{"formula": "AuTa", "sg": "Cmcm", "xc": "DFT (LDA)", "cell volume per atom [Å³/atom]": 17}
{"formula": "LiNbO3-type TiZnO₃", "sg": "R3c", "case": "-0.8% [1-100] uniaxial strain", "xc": "PET-MAD-S 1.6 (machine-learned potential)", "cell volume per atom [Å³/atom]": 10}
{"formula": "NaPS₂", "sg": "Cc", "xc": "DFT-r2SCAN", "cell volume per atom [Å³/atom]": 23}
{"formula": "RuSc₄Mg₃", "sg": "P4/mmm", "xc": "DFT-HSE06", "cell volume per atom [Å³/atom]": 22}
{"formula": "PtRuSc₂", "sg": "P4/mmm", "case": "(100) in-plane biaxial strain of +1%", "xc": "SOGGA", "cell volume per atom [Å³/atom]": 17}
{"formula": "Hf₆TeSe₃", "sg": "Amm2", "xc": "r2SCAN+D3(BJ)", "cell volume per atom [Å³/atom]": 22}
{"formula": "Cd4MgS4Se", "sg": "R3m", "xc": "DFT-r2SCAN", "cell volume per atom [Å³/atom]": 25}
{"formula": "AuAg2In", "sg": "F222", "xc": "DFT-HSE06", "cell volume per atom [Å³/atom]": 19}
{"formula": "Sb₃GaS₃Se₃", "sg": "R3", "xc": "DFT-PBEsol", "cell volume per atom [Å³/atom]": 26}
{"formula": "ZnAgHf", "sg": "P-6m2", "xc": "DFT-r2SCAN", "cell volume per atom [Å³/atom]": 17}
{"formula": "VNbMnO₆", "sg": "P1", "xc": "DFT-HSE06", "cell volume per atom [Å³/atom]": 15}
{"formula": "Mg₅STe₄", "sg": "R3m", "xc": "PET-OMat-S (machine-learned potential)", "cell volume per atom [Å³/atom]": 32}